Relaxed structures from a DFT study of Y on Ga's site at the threading mixed (a+c) dislocation in GaN (P63mc)

They can include metastable forms and reference structures, such as a clean host or a free molecule. Learned potentials proposed many of the starting structures, and made any amorphous part.

The defect in the dipole's cell (Ga335N336Y), relaxed in r2SCAN:
672
Lattice="19.2073 -19.3712 2.4399 18.9034 19.3712 -3.2153 0 0 10.3674" pbc="T T T"
N 16.946 11.998 -1.873
N 20.161 11.986 -1.758
N 23.34 11.997 -1.792
N 15.474 14.848 -1.816
N 18.722 14.78 -1.662
N 21.705 9.207 -1.594
Ga 13.667 10.169 -1.551
N 21.92 14.77 -1.643
Ga 28.046 7.446 -1.505
Ga 26.458 10.165 -1.373
N 20.629 17.542 -1.436
N 17.451 17.58 -1.447
Ga 16.879 10.122 -1.277
Ga 15.331 12.952 -1.322
Ga 24.914 7.422 -1.205
Ga 24.946 12.924 -1.19
Ga 26.622 4.714 -1.122
Ga 18.543 7.346 -1.146
Ga 20.096 10.14 -1.096
Ga 23.311 10.166 -1.128
Ga 18.562 12.909 -1.134
Ga 21.772 12.913 -1.101
Ga 21.757 7.364 -1.031
Ga 17.148 15.708 -1.004
Ga 20.333 4.594 -0.911
Ga 23.515 4.63 -0.935
Ga 20.358 15.678 -0.943
Ga 28.591 2.089 -0.79
Ga 25.465 1.902 -0.688
Ga 19.082 18.457 -0.718
Ga 35.333 0.984 -0.632
Ga 32.202 1.27 -0.618
Ga 19.141 1.809 -0.618
Ga 22.304 1.854 -0.626
Ga 30.314 -0.508 -0.486
N 32.566 4.786 -0.374
Ga 21.061 -0.936 -0.289
Ga 24.223 -0.896 -0.316
Ga 27.365 -0.814 -0.33
N 7.079 4.643 -0.282
Ga 12.852 0.538 -0.126
Ga 34.169 3.79 -0.116
N 10.351 4.576 -0.113
N 8.859 7.397 -0.064
Ga 26.215 -3.635 0.028
Ga 9.884 0.845 0.029
Ga 3.567 0.924 0.048
Ga 6.732 0.916 0.036
N 31.306 -4.39 0.115
N 10.518 10.21 0.098
Ga 29.489 -3.552 0.245
N 12.115 7.325 0.219
Ga 16.794 -3.805 0.32
Ga 5.443 3.698 0.261
Ga 8.653 3.666 0.33
N 29.555 4.796 0.27
N 13.713 4.409 0.402
N 27.984 7.469 0.435
N 13.712 10.184 0.42
Ga 7.209 6.47 0.453
Ga 11.925 3.576 0.556
Ga 10.425 6.414 0.639
N 15.323 7.283 0.591
N 26.415 10.186 0.57
N 15.368 12.973 0.646
Ga 31.268 -6.285 0.723
N 12.204 -4.771 0.725
Ga 31.192 4.078 0.716
N 24.896 7.416 0.74
N 16.903 10.127 0.687
Ga 15.4 -6.59 0.835
N 26.596 4.687 0.819
N 18.559 7.327 0.817
N 23.291 10.177 0.82
N 18.561 12.928 0.824
N 24.903 12.956 0.756
N 10.646 -7.437 0.883
N 17.127 4.501 0.93
Ga 29.61 6.603 0.886
N 21.76 7.361 0.922
Ga 12.073 9.207 0.865
N 20.099 10.145 0.859
N 21.748 12.938 0.851
N 33.482 -1.651 0.995
N 20.361 4.566 1.047
N 23.527 4.607 1.014
Ga 13.668 6.288 1.017
N 17.126 15.735 0.955
N 20.322 15.71 1.013
Ga 13.848 -9.27 1.074
Ga 28.027 9.274 1.059
Ga 13.687 12.061 1.069
N 7.553 -7.385 1.23
Ga 13.848 -4.065 1.187
Ga 33.124 -3.53 1.241
N 28.648 2.007 1.16
Ga 15.263 9.176 1.187
N 19.041 18.498 1.236
Ga 12.278 -6.584 1.334
N 9.227 -4.663 1.263
N 35.355 1.035 1.327
N 32.235 1.345 1.321
N 19.17 1.768 1.34
N 22.336 1.824 1.332
N 25.5 1.865 1.27
Ga 26.506 6.531 1.317
Ga 24.898 9.245 1.343
Ga 16.926 11.986 1.347
N 30.295 -0.53 1.439
N 16.015 1.63 1.355
Ga 28.197 3.835 1.41
Ga 16.946 6.397 1.405
Ga 18.486 9.194 1.404
Ga 23.343 12.018 1.434
Ga 15.444 14.804 1.395
Ga 10.699 -9.239 1.502
N 6.161 -4.597 1.492
Ga 20.173 6.433 1.55
Ga 23.388 6.464 1.521
Ga 21.714 9.226 1.484
Ga 20.15 12.002 1.464
N 11.202 -1.984 1.561
N 24.248 -0.932 1.639
N 27.38 -0.859 1.619
Ga 15.609 3.502 1.592
Ga 18.696 14.756 1.557
Ga 21.901 14.754 1.588
N 8.059 -1.843 1.679
N 14.765 -1.369 1.705
N 17.906 -1.067 1.726
N 21.086 -0.974 1.667
Ga 35.14 -0.849 1.738
Ga 18.809 3.64 1.747
Ga 25.143 3.724 1.684
Ga 9.167 -6.502 1.776
Ga 10.833 -3.822 1.847
N 4.895 -1.826 1.754
N 12.835 0.569 1.804
Ga 21.999 3.689 1.773
N 34.144 3.87 1.817
Ga 17.428 17.542 1.777
Ga 20.6 17.518 1.791
N 23.036 -3.717 1.949
Ga 32.114 -0.577 1.881
N 19.877 -3.757 2.024
N 26.245 -3.677 1.989
N 3.593 0.947 2.002
N 6.757 0.943 1.99
N 9.898 0.885 1.98
Ga 27.161 1.028 1.991
Ga 30.357 1.473 2.027
N 23.069 -14.723 2.122
Ga 7.77 -3.702 2.13
Ga 17.672 0.819 2.107
Ga 20.809 0.901 2.083
Ga 23.974 0.943 2.051
Ga 33.848 2.018 2.126
N 19.9 -14.718 2.19
N 21.625 -6.49 2.192
N 24.818 -6.461 2.174
Ga 4.629 -3.686 2.248
N 29.515 -3.562 2.193
N 5.469 3.722 2.219
N 21.631 -11.979 2.27
N 24.827 -11.968 2.252
N 23.27 -9.225 2.262
N 26.485 -9.197 2.321
N 28.056 -6.398 2.325
N 16.773 -3.888 2.256
Ga 14.656 0.573 2.251
N 8.684 3.7 2.292
N 16.783 -14.652 2.385
N 18.476 -11.967 2.433
N 20.095 -9.247 2.361
N 18.476 -6.541 2.375
Ga 19.558 -1.891 2.443
Ga 22.721 -1.845 2.389
Ga 25.887 -1.794 2.384
Ga 29.054 -1.667 2.361
Ga 12.88 -1.401 2.405
Ga 9.708 -1 2.382
Ga 6.52 -0.927 2.446
N 7.231 6.489 2.413
Ga 19.606 -18.445 2.521
Ga 16.392 -2.041 2.535
Ga 3.346 -0.919 2.484
N 11.958 3.597 2.515
N 31.07 3.758 2.531
N 16.94 -9.257 2.621
N 10.46 6.431 2.605
Ga 21.476 -15.681 2.722
N 31.335 -6.289 2.701
Ga 21.495 -4.626 2.693
Ga 24.672 -4.586 2.671
Ga 11.565 1.7 2.713
Ga 2.044 1.85 2.73
Ga 8.385 1.819 2.722
Ga 5.212 1.853 2.708
Ga 18.337 -15.672 2.837
N 15.336 -11.935 2.754
Ga 23.239 -7.372 2.846
N 15.342 -6.562 2.773
Ga 27.93 -4.496 2.799
N 29.551 6.537 2.824
N 12.107 9.199 2.837
Ga 20.063 -12.917 2.942
Ga 23.223 -12.907 2.853
Ga 21.698 -10.154 2.939
Ga 24.874 -10.125 2.912
Ga 26.442 -7.326 2.902
Ga 18.391 -4.687 2.861
Ga 7.098 4.615 2.94
Ga 32.674 4.685 2.873
Ga 28.081 -10.112 3.036
N 13.79 -9.24 3.013
Ga 20.091 -7.412 2.953
N 13.73 -3.781 3.004
N 13.728 6.297 2.995
N 27.985 9.243 2.999
N 13.71 12.071 3.043
Ga 18.555 -10.163 3.12
Ga 29.675 -7.27 3.138
Ga 10.357 4.532 3.099
Ga 16.94 -12.883 3.179
N 12.205 -11.894 3.203
Ga 16.97 -7.442 3.237
N 33.11 -3.527 3.195
Ga 8.847 7.381 3.153
N 15.289 9.172 3.157
N 12.217 -6.526 3.274
Ga 15.32 -4.724 3.331
N 28.101 3.741 3.348
N 26.455 6.486 3.262
N 24.881 9.226 3.28
Ga 10.481 10.197 3.309
N 16.946 12 3.315
Ga 15.417 -10.143 3.45
N 10.643 -9.205 3.442
Ga 31.352 -4.419 3.35
N 16.969 6.375 3.372
Ga 12.074 7.3 3.428
N 18.489 9.185 3.354
N 20.162 12.021 3.411
N 23.341 12.033 3.373
N 15.474 14.85 3.367
N 15.534 3.515 3.526
Ga 29.704 4.742 3.514
N 20.155 6.403 3.497
N 23.365 6.427 3.461
N 21.708 9.219 3.486
N 18.72 14.787 3.518
N 21.92 14.774 3.545
Ga 13.832 -12.801 3.598
N 25.079 3.668 3.63
Ga 13.752 4.417 3.638
Ga 13.662 10.169 3.629
Ga 13.842 -7.445 3.672
N 9.108 -6.461 3.72
N 35.105 -0.808 3.689
N 18.76 3.606 3.704
N 21.948 3.648 3.728
Ga 28.05 7.448 3.677
N 20.628 17.544 3.747
N 17.451 17.583 3.735
N 10.738 -3.739 3.782
N 32.083 -0.563 3.817
Ga 15.287 7.29 3.801
Ga 26.474 10.166 3.813
Ga 12.271 -10.107 3.871
Ga 16.867 10.122 3.908
Ga 15.329 12.955 3.862
Ga 12.353 -4.727 3.971
N 20.754 0.852 4.036
N 23.91 0.889 4.007
N 27.093 0.969 3.951
N 30.291 1.358 3.966
Ga 18.538 7.346 4.047
Ga 24.921 7.422 3.988
Ga 20.05 10.171 3.995
Ga 23.355 10.197 3.965
Ga 24.949 12.934 3.995
Ga 10.711 -7.414 4.127
N 7.705 -3.653 4.075
N 17.62 0.777 4.056
N 33.841 2.097 4.074
Ga 17.079 4.549 4.142
Ga 26.624 4.713 4.06
Ga 21.761 7.319 4.064
Ga 18.56 12.92 4.053
Ga 21.773 12.918 4.092
N 4.578 -3.648 4.199
Ga 33.464 -1.722 4.215
N 14.618 0.545 4.184
Ga 17.147 15.712 4.179
Ga 20.355 15.682 4.24
N 22.669 -1.897 4.343
N 25.837 -1.851 4.339
N 28.979 -1.759 4.315
N 12.825 -1.328 4.341
N 9.649 -0.949 4.341
Ga 20.328 4.593 4.279
Ga 23.52 4.629 4.251
N 19.507 -1.945 4.398
N 3.296 -0.879 4.438
N 6.463 -0.881 4.402
Ga 28.592 2.088 4.393
N 19.629 -18.416 4.477
Ga 7.579 -7.383 4.474
Ga 9.256 -4.688 4.507
N 16.389 -2.12 4.485
Ga 25.465 1.903 4.494
Ga 19.082 18.459 4.466
N 21.446 -4.667 4.645
N 24.644 -4.621 4.63
Ga 35.335 0.98 4.551
Ga 32.203 1.268 4.565
Ga 15.989 1.705 4.578
Ga 19.14 1.809 4.565
Ga 22.304 1.855 4.557
N 21.494 -15.658 4.676
Ga 6.155 -4.613 4.724
Ga 30.315 -0.509 4.698
N 11.502 1.783 4.671
N 1.997 1.891 4.683
N 5.168 1.893 4.663
N 8.346 1.867 4.679
N 18.344 -15.639 4.786
N 23.233 -12.89 4.807
N 23.22 -7.388 4.801
N 18.315 -4.744 4.805
N 27.92 -4.546 4.769
Ga 11.15 -2.071 4.794
N 32.569 4.783 4.809
N 20.057 -12.901 4.891
N 21.684 -10.151 4.89
N 24.88 -10.122 4.87
N 20.047 -7.431 4.9
N 26.446 -7.343 4.865
Ga 8.028 -1.878 4.905
Ga 14.735 -1.288 4.942
Ga 17.884 -1.006 4.948
Ga 21.061 -0.935 4.894
Ga 24.224 -0.896 4.868
Ga 27.365 -0.814 4.854
N 7.078 4.642 4.902
N 28.104 -10.113 5.001
Ga 4.866 -1.849 4.983
N 16.912 -12.86 5.12
N 18.52 -10.162 5.064
N 29.711 -7.287 5.111
Ga 12.851 0.537 5.057
Ga 34.171 3.787 5.067
N 10.351 4.575 5.07
N 8.858 7.397 5.12
Ga 18.093 -17.502 5.24
N 16.903 -7.472 5.179
Ga 23.012 -3.682 5.176
Ga 26.215 -3.634 5.211
Ga 9.883 0.843 5.212
Ga 3.567 0.922 5.231
Ga 6.732 0.914 5.22
N 15.203 -4.815 5.268
N 31.306 -4.388 5.299
Ga 19.864 -3.716 5.257
N 10.511 10.209 5.281
Ga 19.954 -14.754 5.425
Ga 23.105 -14.75 5.351
N 15.363 -10.16 5.39
Ga 21.625 -6.464 5.424
Ga 24.801 -6.433 5.4
Ga 29.489 -3.551 5.428
Ga 5.443 3.697 5.445
N 12.112 7.324 5.402
N 13.767 -12.843 5.538
Ga 21.661 -11.991 5.504
Ga 24.838 -11.977 5.478
Ga 23.276 -9.216 5.492
Ga 26.471 -9.191 5.543
Ga 28.02 -6.377 5.543
Ga 16.795 -3.804 5.503
Ga 8.652 3.664 5.513
N 29.56 4.793 5.453
Ga 16.859 -14.706 5.625
Ga 20.122 -9.239 5.598
N 13.768 -7.479 5.611
Ga 18.498 -6.513 5.616
N 13.711 4.406 5.585
Ga 7.208 6.469 5.637
N 27.99 7.467 5.618
N 13.694 10.185 5.601
Ga 18.528 -11.986 5.672
Ga 11.923 3.574 5.74
N 12.211 -10.137 5.81
Ga 10.423 6.412 5.822
N 15.318 7.282 5.774
N 26.474 10.191 5.753
N 15.355 12.98 5.829
Ga 16.989 -9.268 5.863
Ga 31.267 -6.285 5.907
N 12.206 -4.769 5.909
Ga 31.195 4.073 5.9
N 24.893 7.419 5.938
N 16.846 10.132 5.87
N 19.891 10.266 5.914
N 23.486 10.294 5.876
N 24.933 12.997 5.943
Ga 15.404 -11.972 5.996
Ga 15.401 -6.589 6.018
N 26.6 4.684 6.003
N 21.77 7.132 5.989
N 18.565 7.333 6.014
Ga 12.064 9.206 6.048
N 18.529 12.976 6.011
N 10.647 -7.434 6.066
N 17.122 4.497 6.113
Ga 29.615 6.599 6.069
N 21.747 12.93 6.051
N 17.114 15.754 6.139
N 33.483 -1.649 6.178
N 20.338 4.515 6.238
N 23.547 4.564 6.202
Ga 13.665 6.285 6.2
Ga 28.06 9.27 6.247
N 20.32 15.715 6.197
Ga 13.851 -9.269 6.256
N 28.649 2.005 6.344
Ga 13.679 12.062 6.252
Ga 12.277 -11.933 6.446
N 7.554 -7.382 6.418
N 9.228 -4.66 6.447
Ga 13.849 -4.062 6.371
Ga 33.123 -3.529 6.425
Ga 15.234 9.174 6.373
N 19.04 18.501 6.42
Ga 12.281 -6.582 6.518
N 35.355 1.037 6.51
N 32.234 1.346 6.504
N 16.012 1.629 6.54
N 19.162 1.747 6.525
N 22.334 1.809 6.515
N 25.506 1.852 6.453
Ga 26.511 6.529 6.499
Ga 24.953 9.268 6.518
Ga 16.911 11.994 6.526
N 30.296 -0.531 6.622
Ga 28.201 3.834 6.594
Ga 16.944 6.395 6.587
Ga 18.429 9.219 6.582
Y 21.709 9.236 6.568
Ga 20.098 12.036 6.645
Ga 23.389 12.051 6.618
Ga 15.438 14.809 6.579
Ga 10.705 -9.238 6.682
N 6.164 -4.591 6.67
N 11.202 -1.983 6.744
Ga 20.174 6.375 6.736
Ga 23.396 6.409 6.707
Ga 18.683 14.782 6.744
N 24.249 -0.937 6.823
N 27.382 -0.863 6.803
Ga 15.6 3.502 6.773
Ga 21.899 14.759 6.77
N 4.895 -1.824 6.938
N 8.06 -1.841 6.861
N 14.763 -1.371 6.888
N 17.902 -1.076 6.91
N 21.084 -0.981 6.851
Ga 35.14 -0.847 6.922
Ga 18.79 3.612 6.936
Ga 25.157 3.705 6.873
Ga 9.17 -6.499 6.96
Ga 10.834 -3.821 7.031
N 12.834 0.568 6.987
Ga 21.998 3.671 6.954
N 34.144 3.871 7
Ga 20.6 17.522 6.975
Ga 17.423 17.552 6.962
N 23.036 -3.719 7.133
Ga 32.115 -0.577 7.065
N 18.045 -17.453 7.193
N 19.876 -3.76 7.208
N 26.245 -3.678 7.173
N 3.593 0.948 7.186
N 6.757 0.944 7.174
N 9.898 0.886 7.164
Ga 23.974 0.937 7.235
Ga 27.164 1.023 7.176
Ga 30.357 1.472 7.211
N 23.069 -14.724 7.306
Ga 7.771 -3.698 7.312
Ga 17.665 0.807 7.293
Ga 20.806 0.892 7.268
Ga 33.847 2.019 7.31
N 19.901 -14.719 7.374
N 24.827 -11.968 7.435
N 23.269 -9.226 7.446
N 21.625 -6.492 7.375
N 24.817 -6.461 7.358
N 16.773 -3.891 7.44
Ga 4.63 -3.683 7.432
N 29.515 -3.563 7.377
Ga 14.654 0.572 7.435
N 5.469 3.722 7.402
N 21.631 -11.98 7.454
N 20.096 -9.248 7.545
N 26.483 -9.197 7.504
N 28.054 -6.398 7.508
Ga 29.056 -1.669 7.545
N 8.684 3.701 7.476
N 16.784 -14.654 7.568
N 18.477 -11.968 7.617
N 18.476 -6.543 7.558
Ga 19.556 -1.896 7.628
Ga 22.721 -1.849 7.573
Ga 25.887 -1.796 7.568
Ga 12.879 -1.401 7.589
Ga 9.708 -0.999 7.566
Ga 6.521 -0.926 7.63
N 7.231 6.489 7.597
Ga 19.607 -18.448 7.705
Ga 16.389 -2.046 7.719
Ga 3.346 -0.918 7.667
N 11.958 3.597 7.698
N 31.069 3.758 7.716
N 16.942 -9.258 7.804
N 10.46 6.431 7.789
Ga 21.476 -15.682 7.906
N 15.338 -11.936 7.938
N 31.331 -6.287 7.884
Ga 21.495 -4.628 7.877
Ga 24.672 -4.587 7.855
Ga 11.564 1.7 7.897
Ga 8.385 1.82 7.906
Ga 2.044 1.851 7.914
Ga 5.212 1.853 7.892
Ga 18.338 -15.674 8.02
Ga 23.223 -12.907 8.036
Ga 23.239 -7.373 8.03
N 15.344 -6.564 7.957
Ga 18.39 -4.689 8.045
Ga 27.929 -4.497 7.982
N 29.549 6.536 8.008
N 12.109 9.198 8.022
Ga 20.064 -12.919 8.126
Ga 21.698 -10.154 8.123
Ga 24.873 -10.126 8.096
Ga 20.091 -7.413 8.137
Ga 26.441 -7.327 8.085
Ga 7.098 4.615 8.124
Ga 32.674 4.686 8.058
Ga 28.078 -10.113 8.22
N 13.797 -9.24 8.195
N 13.733 -3.78 8.189
N 13.729 6.297 8.178
N 27.978 9.24 8.189
N 13.71 12.069 8.226
Ga 18.556 -10.164 8.304
Ga 29.672 -7.271 8.321
Ga 10.357 4.533 8.283
Ga 8.848 7.381 8.337
N 15.293 9.17 8.346
Ga 16.942 -12.884 8.363
N 12.209 -11.896 8.386
Ga 16.971 -7.443 8.421
N 33.105 -3.523 8.379
N 26.451 6.485 8.443
N 12.222 -6.525 8.457
Ga 15.32 -4.727 8.514
Ga 31.347 -4.417 8.533
N 28.099 3.741 8.532
N 24.85 9.235 8.473
Ga 10.483 10.197 8.494
Ga 15.421 -10.145 8.633
N 10.663 -9.204 8.622
N 16.972 6.375 8.553
Ga 12.075 7.3 8.612
N 18.516 9.197 8.552
N 15.535 3.516 8.71
Ga 29.703 4.742 8.699
N 20.18 6.412 8.697
N 23.338 6.435 8.663
Ga 13.835 -12.804 8.782
N 25.079 3.667 8.819
Ga 13.753 4.418 8.824
Ga 13.845 -7.446 8.855
N 9.121 -6.454 8.902
N 35.101 -0.801 8.873
N 18.76 3.605 8.893
N 21.948 3.641 8.909
N 10.742 -3.735 8.966
N 32.082 -0.56 9.001
Ga 15.289 7.289 8.986
Ga 12.282 -10.109 9.055
N 27.092 0.968 9.136
N 30.29 1.358 9.15
Ga 12.355 -4.726 9.155
N 17.621 0.776 9.242
N 20.754 0.849 9.221
N 23.911 0.887 9.191
Ga 10.718 -7.414 9.31
N 7.715 -3.64 9.258
N 33.839 2.1 9.258
Ga 17.079 4.55 9.327
N 4.579 -3.643 9.384
Ga 33.462 -1.72 9.399
N 14.619 0.545 9.367
N 22.669 -1.898 9.527
N 25.837 -1.852 9.523
N 28.979 -1.76 9.499
N 12.826 -1.326 9.525
N 9.652 -0.945 9.525
N 19.507 -1.947 9.582
N 3.295 -0.875 9.622
N 6.464 -0.878 9.587
N 19.629 -18.414 9.66
Ga 7.593 -7.376 9.652
Ga 9.261 -4.684 9.69
N 16.389 -2.121 9.67
N 21.445 -4.667 9.829
N 24.644 -4.621 9.814
Ga 15.989 1.706 9.761
N 5.168 1.894 9.847
N 21.494 -15.657 9.859
Ga 6.167 -4.59 9.912
N 11.504 1.784 9.856
N 1.996 1.893 9.867
N 8.346 1.868 9.863
N 18.343 -15.639 9.969
N 23.232 -12.89 9.99
N 23.22 -7.388 9.985
N 26.447 -7.343 10.049
N 18.315 -4.745 9.99
N 27.92 -4.547 9.953
Ga 11.151 -2.07 9.979
N 20.057 -12.9 10.075
N 21.684 -10.151 10.074
N 24.88 -10.122 10.053
N 20.047 -7.431 10.084
Ga 8.032 -1.871 10.09
Ga 14.736 -1.288 10.126
Ga 17.885 -1.007 10.132
N 18.52 -10.162 10.248
N 28.105 -10.113 10.185
Ga 4.865 -1.845 10.167
N 16.912 -12.86 10.304
N 29.711 -7.288 10.295
Ga 18.092 -17.501 10.424
N 16.903 -7.473 10.363
Ga 19.864 -3.717 10.441
Ga 23.012 -3.683 10.36
Ga 23.105 -14.75 10.535
N 15.203 -4.816 10.452
Ga 19.953 -14.754 10.609
N 15.361 -10.16 10.574
Ga 21.625 -6.465 10.608
Ga 24.801 -6.433 10.584
N 13.766 -12.843 10.721
Ga 21.661 -11.99 10.687
Ga 24.838 -11.977 10.662
Ga 23.276 -9.216 10.676
Ga 26.472 -9.191 10.727
Ga 28.021 -6.377 10.727
Ga 16.859 -14.705 10.809
Ga 20.122 -9.24 10.782
N 13.767 -7.481 10.795
Ga 18.497 -6.513 10.8
Ga 18.528 -11.986 10.856
N 12.208 -10.138 10.995
Ga 16.988 -9.268 11.047
Ga 15.403 -11.972 11.18
Ga 12.275 -11.934 11.63
N 18.044 -17.451 12.377
